Computed values

## monoclinic Cs$_{2}$I$_{4}$InK (space group P2/m)
r2SCAN meta-GGA results
remark: without LO-TO splitting
highest-frequency Γ mode without LO–TO splitting: 103 1/cm

## monoclinic BaO$_{18}$Pb$_{2}$V$_{6}$ (space group C2), +3% shear strain between [001] and [010]
DFT (PBEsol) results
lowest optical phonon frequency at Γ (imaginary shown as negative): 30.42 1/cm

## AlN (space group F-43m), -2% uniaxial strain along [110]
DFT (PBEsol) results
E(ε) − E(0): 4.284 meV atom⁻¹
uniaxial stress (tension positive): -6.577 GPa

## tetragonal BaMg$_{4}$Pb$_{2}$Si (space group P4/mmm)
DFT (PBEsol) results
remark: without LO-TO splitting
highest-frequency Γ mode without LO–TO splitting: 256 1/cm